At the MGGAC level, TiFeAs [P-62m, No. 189] shows a DOS within ~0.4 eV of EF of 0.663 states/eV per atom.
According to PBEsol, a neutral Al-on-Y antisite in YSc2RhAl3Si2 [Amm2] (36-atom cell) has a DOS within ~0.4 eV of EF of 0.347 states/eV per atom.
At the r2SCAN level, Mg4Pd6SnPb [C2/m, No. 12] shows a DOS within ~0.4 eV of EF of 0.346 states/eV per atom, a polycrystalline shear modulus in the Voigt-Reuss-Hill approximation of 34.83 GPa, an aggregate Young's modulus Y (VRH) of 94.63 GPa, a mixing enthalpy with respect to P-3m1 Mg2Pd3Sn and P-3m1 Mg2Pd3Pb of -0.224 meV per atom, a ν_VRH of 0.359 and a speed of sound (longitudinal, polycrystalline) of 4.241 km s⁻¹.
At the AM05 level, the point defect Sb(Ge) (next to 6 Co and 3 Ti) in TiCoGe [P31m, No. 157] (1 in 9) (remark: doubtful: the cells may be in different spin or electronic states, so their differences needn't come from the stated change) shows a DOS within ~0.4 eV of EF of 0.789 states/eV per atom, a spin polarization P close to the Fermi level of 0.15 %, a cell spin magnetic moment of 0.310 Bohr magnetons and a maximum local spin moment of 0.281 Bohr magnetons.
According to HSE06, the point defect V(Sc)[0] (11-fold site) in Sc2Pd3Sn2 [R3m, No. 160] (28-atom cell) has a DOS within ~0.4 eV of EF of 0.493 states/eV per atom.
At the PBEsol level, the point defect V(Mg)[0] (14-fold site) in Mg4Ag3Ge [R-3m, No. 166] (32-atom cell) shows a DOS within ~0.4 eV of EF of 0.288 states/eV per atom.
At the LDA level, Y8P4Se3 [C2/m, No. 12] shows a DOS within ~0.4 eV of EF of 0.386 states/eV per atom.
According to HSE12s, Ti6IrPd [Pm-3, No. 200] has a DOS within ~0.4 eV of EF of 1.015 states/eV per atom.
According to r2SCAN, the point defect Pb(In) in HfAu2In [Fm-3m, No. 225] (1 in 8) has a DOS within ~0.4 eV of EF of 0.322 states/eV per atom.
According to PBEsol, the point defect Al(Zn) (6-fold site) in Y2AuZn5 [P21/m, No. 11] (1 in 20) has a DOS within ~0.4 eV of EF of 0.537 states/eV per atom.
At the LDA level, YScPt2Ag2 [Pm, No. 6] shows a DOS within ~0.4 eV of EF of 0.504 states/eV per atom.
At the HSEsol level, the point defect Cl(O) (next to 2 Ru) in Ba3ZrRu2O9 [P63/mmc, No. 194] (1 in 18) (remark: doubtful: the cells may differ in a second way, such as a distortion that only some of them made, so their differences needn't come from the stated change) shows a DOS within ~0.4 eV of EF of 0.146 states/eV per atom.
According to r²SCAN+rVV10, ordered Cd0.5Hg0.5S [P4/mmm, No. 123] has a DOS within ~0.4 eV of EF of 0.210 states/eV per atom and a mixing enthalpy with respect to Fm-3m CdS and Fm-3m HgS of 7.136 meV per atom.
At the r2SCAN level, the point defect H(i)[0] in Fe2Co5Ni5 [C2/m, No. 12] (36-atom cell) shows a DOS within ~0.4 eV of EF of 0.747 states/eV per atom, a spin polarization P close to the Fermi level of -64.52 %, a cell spin magnetic moment of 55.21 Bohr magnetons and a maximum local spin moment of 3.044 Bohr magnetons.
At the PBEsol level, the point defect V(Si)[0] (site 2 of 3) in NbTi2Si3C6 [P3m1, No. 156] (48-atom cell) shows a DOS within ~0.4 eV of EF of 0.171 states/eV per atom.
According to r2SCAN, TaNb2W2Si10 [Fmmm, No. 69] has a DOS within ~0.4 eV of EF of 0.222 states/eV per atom.
According to BLYP, Ta4RhSn [I422, No. 97] has a DOS within ~0.4 eV of EF of 0.881 states/eV per atom.
At the HISS level, In5AlN3As3 [Cm, No. 8] shows a DOS within ~0.4 eV of EF of 0.031 states/eV per atom.
According to r²SCAN-L, the point defect Zn(Pd)[0] (next to 4 Cu, 6 Pd and 4 Zn) in Pd3CuZn2 [P4/mmm, No. 123] (24-atom cell) has a DOS within ~0.4 eV of EF of 0.331 states/eV per atom.
According to r²SCAN+SOC, the point defect Pt(Au)[0] in Ca2PtAuN [P4/mmm, No. 123] (30-atom cell) has a DOS within ~0.4 eV of EF of 0.392 states/eV per atom.
According to LDA, the point defect B(i)[0] in Mg3RhAl3Si2 [P31m, No. 157] (54-atom cell) has a DOS within ~0.4 eV of EF of 0.307 states/eV per atom.
At the HISS level, Pt substituting for Pd (8-fold site) in MgY2Pd3Al4 [P-4m2] (1 in 12) shows a DOS within ~0.4 eV of EF of 0.448 states/eV per atom.
According to AM05, Ba2YCu4O8 [Cmmm, No. 65] has a DOS within ~0.4 eV of EF of 0.242 states/eV per atom.
According to HSEsol, the point defect V(Al)[0] (next to 4 Ag and 8 Al) in AgAl [C2/m, No. 12] (24-atom cell) has a DOS within ~0.4 eV of EF of 0.259 states/eV per atom.
According to vdW-DF-C09, La substituting for Sc (8-fold site) in Sc4IrPt2Zn [R-3m] (1 in 16) has a DOS within ~0.4 eV of EF of 0.623 states/eV per atom.
At the PBEsol level, the point defect Tl(Ga) (next to 2 Ga, 6 Zn and 4 Zr) in Zr2Zn3Ga3 [Pmmm, No. 47] (1 in 12) shows a DOS within ~0.4 eV of EF of 0.262 states/eV per atom.
According to r2SCAN, W2B3 [Imm2, No. 44] has a DOS within ~0.4 eV of EF of 0.257 states/eV per atom.
According to r2SCAN, Pu2Ni2In [P4/mbm, No. 127] (remark: not the ground state) has a DOS within ~0.4 eV of EF of 1.292 states/eV per atom, a spin polarization P close to the Fermi level of 57.52 % and a maximum local spin moment of 4.751 Bohr magnetons.
At the HSE06 level, the point defect Ti(Al)[0] (site 2 of 3) in Ti6CuAl5 [Cmmm, No. 65] (36-atom cell) shows a DOS within ~0.4 eV of EF of 0.675 states/eV per atom.
According to r2SCAN, CrRh3 [Pm-3m] has a DOS within ~0.4 eV of EF of 0.962 states/eV per atom, a spin polarization P close to the Fermi level of 22.84 % and a maximum local spin moment of 2.676 Bohr magnetons.
At the v2-sregTM level, Hf2TiRh2NiAl3 [Amm2, No. 38] shows a DOS within ~0.4 eV of EF of 0.505 states/eV per atom.
At the PBEsol level, MgFeBi2O6 [R3, No. 146] shows a DOS within ~0.4 eV of EF of 0.335 states/eV per atom, a spin polarization P close to the Fermi level of -98.24 % and a maximum local spin moment of 1.544 Bohr magnetons.